First-principles data

r2SCAN ΔSCF on r2SCAN+rVV10 geometries predicts that a surface Ga atom (bonded to 5 O; 1.7 Å below the adsorbate-free surface's top heavy atom) beside intact adsorbed hexafluoroacetylacetone (enol) on bare β-Ga2O3(010) (coverage 0.73 per nm²) (remark: its lab check passed, but had no case like this; the surface is metastable, as it has a lower form; at best metastable, as a reacted form is lower; a bond of the surface opens) has a XPS chemical shift of Ga 2p3/2 from the substrate component of 0.03 eV, an initial-state contribution to the substrate-referenced gallium 2p3/2 binding-energy shift of 0.02 eV and a relaxation contribution to the Ga 2p3/2 chemical shift with respect to the substrate peak of 0.01 eV.